Computed values

At the GGA-PBE level, FeRuTe2Se2 (No. 10) (+0.5% equibiaxial strain in (100)) (remark: doubtful) shows a V/N of 20.3 Å3/atom.